Computed values

Formula & Space group & Theory & Maximum principal value of the molybdenum Born effective charge tensor [e] \\
\hline
Ca2TaMoO6 & P2_1/c & derived from Berry phases for the Born charges (r2SCAN+U) & 3.73 \\